{"compound": "La8CuSn2", "space_group": "C2/m", "method": "r²SCAN", "absorptive part of the interband relative permittivity at 3 eV": 12, "absorptive part of the interband relative permittivity at 5 eV": 5.4}
{"compound": "tetragonal NbRh2Ti", "space_group": "P4/mmm, no. 123", "method": "r²SCAN", "absorptive part of the interband relative permittivity at 0.5 eV": 43, "absorptive part of the interband relative permittivity at 0.75 eV": 43, "absorptive part of the interband relative permittivity at 1 eV": 48, "absorptive part of the interband relative permittivity at 1.25 eV": 52, "absorptive part of the interband relative permittivity at 1.5 eV": 39, "absorptive part of the interband relative permittivity at 2 eV": 28}
{"compound": "orthorhombic Fe5V3", "space_group": "Cmmm, no. 65", "method": "r²SCAN", "absorptive part of the interband relative permittivity at 0.5 eV": 56, "absorptive part of the interband relative permittivity at 0.75 eV": 47, "absorptive part of the interband relative permittivity at 1 eV": 40, "absorptive part of the interband relative permittivity at 1.25 eV": 31, "absorptive part of the interband relative permittivity at 1.5 eV": 24, "absorptive part of the interband relative permittivity at 2 eV": 21}
{"compound": "Hf3CuN", "space_group": "Cmcm", "method": "r²SCAN", "absorptive part of the interband relative permittivity at 3 eV": 8.7, "absorptive part of the interband relative permittivity at 5 eV": 7.6}
{"compound": "BiU2N2", "space_group": "I4/mmm", "method": "r²SCAN", "absorptive part of the interband relative permittivity at 3 eV": 11, "absorptive part of the interband relative permittivity at 5 eV": 7.2}
{"compound": "LaNi2B2C", "space_group": "I4/mmm", "method": "r²SCAN", "absorptive part of the interband relative permittivity at 3 eV": 9.0, "absorptive part of the interband relative permittivity at 5 eV": 5.9}
{"compound": "orthorhombic AgAuY", "space_group": "Cmcm, no. 63", "method": "r²SCAN", "absorptive part of the interband relative permittivity at 3 eV": 10, "absorptive part of the interband relative permittivity at 5 eV": 7.1}
{"compound": "monoclinic C3Ca2Ru2", "space_group": "P21/c, no. 14", "method": "r²SCAN", "absorptive part of the interband relative permittivity at 3 eV": 13, "absorptive part of the interband relative permittivity at 5 eV": 7.3}
{"compound": "tetragonal Ge3Ir4La2Mg", "space_group": "P-4m2, no. 115", "method": "r²SCAN", "absorptive part of the interband relative permittivity at 3 eV": 15, "absorptive part of the interband relative permittivity at 5 eV": 8.8}
{"compound": "LaOs4As12", "space_group": "Im-3", "method": "r²SCAN", "absorptive part of the interband relative permittivity at 3 eV": 19, "absorptive part of the interband relative permittivity at 5 eV": 16}
{"compound": "orthorhombic Au3Ca2Sn", "space_group": "Fmmm, no. 69", "method": "r²SCAN", "absorptive part of the interband relative permittivity at 0.5 eV": 59, "absorptive part of the interband relative permittivity at 0.75 eV": 42, "absorptive part of the interband relative permittivity at 1 eV": 32, "absorptive part of the interband relative permittivity at 1.25 eV": 23, "absorptive part of the interband relative permittivity at 1.5 eV": 24, "absorptive part of the interband relative permittivity at 2 eV": 7.5}
{"compound": "RuIrCuSi", "space_group": "F-43m", "method": "r²SCAN", "absorptive part of the interband relative permittivity at 3 eV": 13, "absorptive part of the interband relative permittivity at 5 eV": 8.9}
{"compound": "tetragonal La2PPd4Pt2", "space_group": "I4/mmm, no. 139", "method": "r²SCAN", "absorptive part of the interband relative permittivity at 0.5 eV": 21, "absorptive part of the interband relative permittivity at 0.75 eV": 49, "absorptive part of the interband relative permittivity at 1 eV": 32, "absorptive part of the interband relative permittivity at 1.25 eV": 22, "absorptive part of the interband relative permittivity at 1.5 eV": 18, "absorptive part of the interband relative permittivity at 2 eV": 12}
{"compound": "TiGe", "space_group": "Cmcm", "method": "r²SCAN", "absorptive part of the interband relative permittivity at 3 eV": 11, "absorptive part of the interband relative permittivity at 5 eV": 16}
{"compound": "orthorhombic As3SeSn4", "space_group": "Cmmm, no. 65", "method": "r²SCAN+rVV10", "absorptive part of the interband relative permittivity at 0.5 eV": 141, "absorptive part of the interband relative permittivity at 0.75 eV": 36, "absorptive part of the interband relative permittivity at 1 eV": 8.5, "absorptive part of the interband relative permittivity at 1.25 eV": 7.0, "absorptive part of the interband relative permittivity at 1.5 eV": 14, "absorptive part of the interband relative permittivity at 2 eV": 47}
{"compound": "hexagonal BiLa3Ni3", "space_group": "P63/m, no. 176", "method": "r²SCAN", "absorptive part of the interband relative permittivity at 0.5 eV": 34, "absorptive part of the interband relative permittivity at 0.75 eV": 29, "absorptive part of the interband relative permittivity at 1 eV": 25, "absorptive part of the interband relative permittivity at 1.25 eV": 26, "absorptive part of the interband relative permittivity at 1.5 eV": 25, "absorptive part of the interband relative permittivity at 2 eV": 20}
{"compound": "Sc6NiRh5", "space_group": "Immm", "method": "r²SCAN", "absorptive part of the interband relative permittivity at 0.5 eV": 77, "absorptive part of the interband relative permittivity at 0.75 eV": 37, "absorptive part of the interband relative permittivity at 1 eV": 29, "absorptive part of the interband relative permittivity at 1.25 eV": 21, "absorptive part of the interband relative permittivity at 1.5 eV": 15, "absorptive part of the interband relative permittivity at 2 eV": 9.4}
{"compound": "In12GeBi3", "space_group": "P4/mmm", "method": "r²SCAN", "absorptive part of the interband relative permittivity at 3 eV": 9.7, "absorptive part of the interband relative permittivity at 5 eV": 1.7}
{"compound": "La2Pt6Al", "space_group": "P-3m1", "method": "r²SCAN", "absorptive part of the interband relative permittivity at 3 eV": 16, "absorptive part of the interband relative permittivity at 5 eV": 8.5}
{"compound": "rhombohedral Ge3PTe4Y8", "space_group": "R-3m, no. 166", "method": "r²SCAN+rVV10", "absorptive part of the interband relative permittivity at 0.5 eV": 0.72, "absorptive part of the interband relative permittivity at 0.75 eV": 0.96, "absorptive part of the interband relative permittivity at 1 eV": 2.9, "absorptive part of the interband relative permittivity at 1.25 eV": 7.6, "absorptive part of the interband relative permittivity at 1.5 eV": 12, "absorptive part of the interband relative permittivity at 2 eV": 11}
{"compound": "YZnGa2Al", "space_group": "I-4m2", "method": "r²SCAN", "absorptive part of the interband relative permittivity at 0.5 eV": 63, "absorptive part of the interband relative permittivity at 0.75 eV": 49, "absorptive part of the interband relative permittivity at 1 eV": 31, "absorptive part of the interband relative permittivity at 1.25 eV": 26, "absorptive part of the interband relative permittivity at 1.5 eV": 31, "absorptive part of the interband relative permittivity at 2 eV": 23}
{"compound": "tetragonal AuCoTa", "space_group": "I4mm, no. 107", "method": "r²SCAN", "absorptive part of the interband relative permittivity at 0.5 eV": 23, "absorptive part of the interband relative permittivity at 0.75 eV": 20, "absorptive part of the interband relative permittivity at 1 eV": 21, "absorptive part of the interband relative permittivity at 1.25 eV": 22, "absorptive part of the interband relative permittivity at 1.5 eV": 24, "absorptive part of the interband relative permittivity at 2 eV": 29}
{"compound": "orthorhombic Ca2Ge4Pt3", "space_group": "Cmce, no. 64", "method": "r²SCAN", "absorptive part of the interband relative permittivity at 0.5 eV": 89, "absorptive part of the interband relative permittivity at 0.75 eV": 59, "absorptive part of the interband relative permittivity at 1 eV": 38, "absorptive part of the interband relative permittivity at 1.25 eV": 30, "absorptive part of the interband relative permittivity at 1.5 eV": 23, "absorptive part of the interband relative permittivity at 2 eV": 18}
{"compound": "Ni4Rh3Zn", "space_group": "I4/mmm", "method": "r²SCAN", "absorptive part of the interband relative permittivity at 3 eV": 13, "absorptive part of the interband relative permittivity at 5 eV": 5.1}